Computed values

Crystal & Space group & Case & Functional & Density of states within about 0.4 eV of the Fermi level [states/eV per atom] \\
\hline
ordered Sc$_{5}$Sb$_{1.5}$As$_{1.5}$ & P$\bar{6}$2m & Sn dopant on an As site, 1 out of 6 & r2SCAN & 0.752 \\